With r2SCAN, we obtain for Li6N6UZr2 (P-31m) a ρ of 5.70 g/cm³, an energy above the lowest-energy combination of other phases of 21 meV/atom and an E_coh of 4.90 eV atom⁻¹.
With HSE06, we obtain for YAl3C3 (Pnma) a calculated E_gap of 0.77 eV.
Calculations on LaNiO3 (P63/mmc) with r2SCAN yield a magnetization M of 0.00 μ_B/atom.
Calculations on GaHf2InSe6 (P3m1) with HSE06 yield a calculated minimum direct energy gap of 1.96 eV and a calculated E_gap with SO coupling of 0.98 eV.
Calculations on a (1 3 0)-oriented surface of BMn (Cmcm) with PBEsol yield a work function of 5.08 eV.
Calculations on Ni17O16 (R3m) with r2SCAN yield an E_f of -0.95 eV atom⁻¹.
With r2SCAN+rVV10, we obtain for a (0 0 1)-oriented surface of Bi3FILiO3S (P21/m) a surface energy per unit area of 0.11 J/m2.
Calculations on a (1 1 0)-oriented surface of As2BeSn (Pna21) with r2SCAN yield a surface energy per unit area of 0.74 J/m2.
With r2SCAN+rVV10, we obtain for Cs4In3AlSi2P8 (P222) an E_f of -0.51 eV atom⁻¹.
Calculations on CuO2Pd (Pmmm) with r2SCAN yield a cell volume per atom of 11.7 Å³/atom.
Calculations on Cs2GeS4Sn (P-1) with r2SCAN+rVV10 yield a ρ of 3.63 g/cm³ and an E_coh of 3.62 eV atom⁻¹.
Calculations on a neutral Be-site vacancy (VBe) in BeLi4O3 (P-1) (at the Be-rich extreme) with r2SCAN yield an energy of formation of 7.98 eV.
Calculations on Ba2Ge3Si (Pnma) with r2SCAN+rVV10 yield a magnetization M of 0.00 μ_B/atom.
Calculations on N on O's site in Tl8Ge5O14 (R-3c) with r2SCAN, against HSE06's band edges yield an acceptor CTL w.r.t. VBM of 1.09 eV and a N defect level depth (deepest level) of 1.09 eV.
With r2SCAN+U, at the ground state's structure, we obtain for Sr6MgHf(BO3)6 (R-3) an estimated E_C − E_5d(Ce³⁺) of 1.21 eV.
With r2SCAN, we obtain for ZrBe2 (I41/amd) a ρ of 4.41 g/cm³, an energy above the lowest-energy combination of other phases of 65 meV/atom, an E_coh of 4.57 eV atom⁻¹ and a D(E_F) of 0.74 per eV per atom. Experimentally, ZrBe2 (P6/mmm) has a density of 4.429 g/cm³ (X-ray density).